Computed values

Task: estimate the r2SCAN result for B2 NiBe.
Answer: strongest Raman line efficiency 0 ×10⁻⁹ per cm per sr and total Raman efficiency 0 ×10⁻⁹ per cm per sr

Q: What does r2SCAN give for Hf3NbO (Pm-3m, cubic)?
A: The strongest Raman line efficiency is 0 ×10⁻⁹ per cm per sr and the total Raman efficiency is 0 ×10⁻⁹ per cm per sr.

Q: What does r2SCAN give for antiperovskite Y3InC?
A: The strongest Raman line efficiency is 0 ×10⁻⁹ per cm per sr and the total Raman efficiency is 0 ×10⁻⁹ per cm per sr.

Q: What does r2SCAN give for B2 MnNi (Pm-3m)?
A: The strongest Raman line efficiency is 0 ×10⁻⁹ per cm per sr and the total Raman efficiency is 0 ×10⁻⁹ per cm per sr.

Task: estimate the r2SCAN result for Sc3ZnN (Pm-3m, cubic).
Answer: strongest Raman line efficiency 0 ×10⁻⁹ per cm per sr and total Raman efficiency 0 ×10⁻⁹ per cm per sr

Q: What does r2SCAN give for Y3InO (Pm-3m, cubic)?
A: The strongest Raman line efficiency is 0 ×10⁻⁹ per cm per sr and the total Raman efficiency is 0 ×10⁻⁹ per cm per sr.

Task: estimate the r2SCAN result for L12 TaIr3.
Answer: strongest Raman line efficiency 0 ×10⁻⁹ per cm per sr and total Raman efficiency 0 ×10⁻⁹ per cm per sr

Task: estimate the r2SCAN result for ScCo3C (Pm-3m).
Answer: strongest Raman line efficiency 0 ×10⁻⁹ per cm per sr and total Raman efficiency 0 ×10⁻⁹ per cm per sr

Task: estimate the r2SCAN+rVV10 result for rocksalt NdTe.
Answer: strongest Raman line efficiency 0 ×10⁻⁹ per cm per sr and total Raman efficiency 0 ×10⁻⁹ per cm per sr

Q: What does r2SCAN give for cubic perovskite KMgH3?
A: The strongest Raman line efficiency is 0 ×10⁻⁹ per cm per sr, the total Raman efficiency is 0 ×10⁻⁹ per cm per sr and the mean electronic permittivity is 3.29.

Q: What does r2SCAN give for HfTiN2 (P4/mmm)?
A: The strongest Raman line efficiency is 0 ×10⁻⁹ per cm per sr and the total Raman efficiency is 0 ×10⁻⁹ per cm per sr.

Q: What does r2SCAN give for perovskite-type YRh3B (Pm-3m)?
A: The strongest Raman line efficiency is 0 ×10⁻⁹ per cm per sr and the total Raman efficiency is 0 ×10⁻⁹ per cm per sr.

Task: estimate the r2SCAN result for TiTaC2 (P4/mmm, tetragonal).
Answer: strongest Raman line efficiency 0 ×10⁻⁹ per cm per sr and total Raman efficiency 0 ×10⁻⁹ per cm per sr

Task: estimate the r2SCAN result for B2 RuAl.
Answer: strongest Raman line efficiency 0 ×10⁻⁹ per cm per sr and total Raman efficiency 0 ×10⁻⁹ per cm per sr

Task: estimate the r2SCAN result for B2 NdTl.
Answer: strongest Raman line efficiency 0 ×10⁻⁹ per cm per sr and total Raman efficiency 0 ×10⁻⁹ per cm per sr

Task: estimate the r2SCAN result for B2 TiTc.
Answer: strongest Raman line efficiency 0 ×10⁻⁹ per cm per sr and total Raman efficiency 0 ×10⁻⁹ per cm per sr

Q: What does r2SCAN give for cubic SrSnO3 (Pm-3m)?
A: The strongest Raman line efficiency is 0 ×10⁻⁹ per cm per sr, the total Raman efficiency is 0 ×10⁻⁹ per cm per sr and the mean electronic permittivity is 3.87.

Q: What does r2SCAN give for HfTa3C4 (Pm-3m, cubic)?
A: The strongest Raman line efficiency is 0 ×10⁻⁹ per cm per sr and the total Raman efficiency is 0 ×10⁻⁹ per cm per sr.

Q: What does r2SCAN give for B2 ScAg (Pm-3m)?
A: The strongest Raman line efficiency is 0 ×10⁻⁹ per cm per sr and the total Raman efficiency is 0 ×10⁻⁹ per cm per sr.

Task: estimate the r2SCAN result for L10 TiGa (P4/mmm, tetragonal).
Answer: strongest Raman line efficiency 0 ×10⁻⁹ per cm per sr and total Raman efficiency 0 ×10⁻⁹ per cm per sr

Task: estimate the r2SCAN+rVV10 result for Sr3SnN (Pm-3m, cubic).
Answer: strongest Raman line efficiency 0 ×10⁻⁹ per cm per sr and total Raman efficiency 0 ×10⁻⁹ per cm per sr

Q: What does r2SCAN give for CoPt3 (Pm-3m, cubic)?
A: The strongest Raman line efficiency is 0 ×10⁻⁹ per cm per sr and the total Raman efficiency is 0 ×10⁻⁹ per cm per sr.

Task: estimate the r2SCAN result for rock-salt ZrC (Fm-3m).
Answer: strongest Raman line efficiency 0 ×10⁻⁹ per cm per sr and total Raman efficiency 0 ×10⁻⁹ per cm per sr

Q: What does r2SCAN give for B2 IrAl (Pm-3m, cubic)?
A: The strongest Raman line efficiency is 0 ×10⁻⁹ per cm per sr and the total Raman efficiency is 0 ×10⁻⁹ per cm per sr.

Measurements on MgSe (Fm-3m) find an electronic permittivity of 5.95 (rock-salt).
Task: estimate the r2SCAN result for rocksalt MgSe.
Answer: strongest Raman line efficiency 0 ×10⁻⁹ per cm per sr, total Raman efficiency 0 ×10⁻⁹ per cm per sr and mean electronic permittivity 5.76